Computed values

* orthorhombic Ga2Se3 (Imm2), at 300 K: r²SCAN+rVV10 frequency below which heat is carried (50%) 47 cm-1, frequency below which heat is carried (90%) 94 cm-1
* Fe4MgNiO8 (R3m): r²SCAN+U and HSE06 (remark: signs depend on the cell's orientation) piezoelectric stress coefficient (e15) -0.11 C/m², piezoelectric stress coefficient (e22) 0.24 C/m², piezoelectric stress coefficient (e31) -0.10 C/m², piezoelectric stress coefficient (e33) 0.36 C/m²
* MnO4S (Pmn21): r²SCAN+U mean phonon frequency (Mn) 172 cm-1, mean phonon frequency (S) 686 cm-1, mean phonon frequency (O) 511 cm-1
* CuGaSeTe (I212121): r²SCAN+rVV10 and r²SCAN elastic constant (C44) 40.2 GPa, elastic constant (C55) 39.2 GPa, elastic constant (C66) 41.3 GPa
* alpha-O7Si2Y2, at 600 K: r²SCAN lattice thermal conductivity within one 100 nm grain (a) 1.5 W/(m K), lattice thermal conductivity within one 100 nm grain (b) 1.5 W/(m K), lattice thermal conductivity within one 100 nm grain (c) 1.4 W/(m K)
* paramontroseite VO2 (Pnma): r²SCAN+U site moments (V) 0.88 μB
* Bi2Se3 (P21/m), holes: r²SCAN with spin–orbit coupling (remark: The undoped crystal's own electrons and holes change the coefficient by 10 μV/K or more up to 10¹⁹ per cm³ at 600 K and up to 10²⁰ at 900 K, and the second set's often at heavier doping and lower temperature too. Those values, of which some even have their sign reversed, hang on the gap, and on giving electrons and holes the same relaxation time. r2SCAN usually makes a gap too narrow. HSE06 gives these bands a gap of 0.62 eV) highest power factor over relaxation time (300 K) 14 ×10¹⁰ W/(m K² s), highest power factor over relaxation time (600 K) 28 ×10¹⁰ W/(m K² s), highest power factor over relaxation time (900 K) 40 ×10¹⁰ W/(m K² s)
* In(SeO3)Cl (Pbca), at 600 K: r²SCAN+rVV10 lattice thermal conductivity 1.6 W/(m K), isotopically pure lattice thermal conductivity 1.6 W/(m K), lattice thermal conductivity in 100 nm grains 1.3 W/(m K), lattice thermal diffusivity 0.68 mm²/s, isochoric heat capacity 2.32 MJ/(m³ K), heat capacity weighted anharmonic linewidth percent of frequency 6.6
* F2FeO8P2V (P-1): HSE06 electronic permittivity 4.06, refractive index 2.02, birefringence 0.403, reflectance below the gap 0.113, electronic polarisability 20.1 Å³ per formula unit
* Ho2O11Te4 (C2/c), at 600 K: r²SCAN frequency below which heat is carried (50%) 41 cm-1, frequency below which heat is carried (90%) 172 cm-1
* CaZn2 (P63/mmc): r²SCAN rms displacement along one axis at 0 K (Ca) 0.053 Å, rms displacement along one axis at 0 K (Zn) 0.050 Å
* Cu2(CH4N2S)(CN)2 (P21): r²SCAN highest phonon frequency 3615 cm-1, mean phonon frequency 852 cm-1, Debye temperature of the mean phonon frequency 1635 K, widest phonon gap 1320 cm-1, zero point energy 158.5 meV/atom, isochoric specific heat at 298 K 0.809 J/(g K)